Computed values

YRuAl11 (space group C2/m)
functional: DFT (r2SCAN)
L* value: 86
colour parameter a*: 2
CIELAB b*: 0.00
chroma C*: 2

tetragonal WCoPt2 (space group I4/mmm)
functional: DFT (r2SCAN)
L* value: 80
colour parameter a*: 1
CIELAB b*: -2
chroma C*: 2